Computed values

the gas-phase dissociation MoH2Cl2 → MoHCl2 + H by ωB97M-V//ωB97X-D3(BJ) (remark: not checked against measurements) => BDE at 0 K 2.47 eV
Al2O3 layer on the (0001) surface of GaN, Ga atom (bonded to 4 N at 1.95 to 1.97 Å; 3.7 Å from the defect's centre; 1.6 Å into the GaN from the interface at the N face (000-1) of GaN) at interstitial H (charge +1; 2.3 Å into the GaN from the interface at the N face (000-1) of GaN) in a stack by r2SCAN ΔSCF on HSE06 geometries (remark: atoms' shifts narrowly missed their lab check; one small model of the interface; the glass has partly ordered) => change in the same atom's Ga 2p binding energy on introducing the defect 0.30 eV
gaseous Hnacnac, name: N,N'-dimethyl-2,4-pentanediimine (enamine) by ωB97X-D3(BJ) => bond length between N and H 1.024 Å
Cu2O(100) with bridging OH at an areal density of 5.6/nm², standing in for copper's native oxide, reaction Ta(NMe2)5 → Ta(NMe2)4* + NMe2* (with further changes of bonds; Ta(NMe2)5 = pentakis(dimethylamido)tantalum), 1.43 nm² periodic slab model by r2SCAN+rVV10 (remark: the saddle may be that of another motion) => dTS(Ta–O) of the bond formed in the reaction 2.05 Å, dTS(N–Cu) of the bond formed in the reaction 1.87 Å, Ta–N separation at the saddle point for the bond that breaks 3.30 Å, TS imaginary frequency (lower bound) 28 cm^-1